Computed values

PET-OMat-S (machine-learned potential) run on V3W3Ge2 [R32] finished: lowest optical phonon frequency at Γ (imaginary shown as negative) = 112.3 1/cm
PET-MAD-S 1.6 (machine-learned potential) run on tetragonal intermetallic Zr2TiCu [P4/mmm] finished: lowest optical phonon frequency at Γ (imaginary shown as negative) = 119.2 1/cm
PBEsol run on RuPt8 [I4/mmm] finished: lowest optical phonon frequency at Γ (imaginary shown as negative) = 98.92 1/cm
PET-OMat-S (machine-learned potential) run on orthorhombic intermetallic Fe3PtPd2 [Pmmm] finished: lowest optical phonon frequency at Γ (imaginary shown as negative) = 84.61 1/cm
PBEsol run on tetragonal intermetallic Ti2NbRh3 [P4/mmm] finished: lowest optical phonon frequency at Γ (imaginary shown as negative) = 86.35 1/cm
PET-OMat-S+D3(BJ) (machine-learned potential) run on InGa4PAs4 [R3m] finished: lowest optical phonon frequency at Γ (imaginary shown as negative) = 33.51 1/cm
r²SCAN run on orthorhombic RaBiO2I [Cmcm] finished: lowest optical phonon frequency at Γ (imaginary shown as negative) = 53.33 1/cm
PBEsol run on hexagonal intermetallic La3Pt2NiSn3 [P-62m] finished: lowest optical phonon frequency at Γ (imaginary shown as negative) = 74.33 1/cm
rVV10 run on MnSn2O2Cl2 [C2/m] (remark: not the ground state) finished: lowest optical phonon frequency at Γ (imaginary shown as negative) = 79.16 1/cm
PBEsol run on hexagonal scandium platinum selenide Sc6PtSe2 [P-62m] finished: lowest optical phonon frequency at Γ (imaginary shown as negative) = 63.54 1/cm
MACE-MPA-0+D3(BJ) (machine-learned potential) run on monoclinic rubidium iridium oxide Rb4IrO4 [C2/m] finished: lowest optical phonon frequency at Γ (imaginary shown as negative) = 72.87 1/cm
PET-OMat-S (machine-learned potential) run on tetragonal intermetallic V4Cr5 [I4/mmm] finished: lowest optical phonon frequency at Γ (imaginary shown as negative) = 164.3 1/cm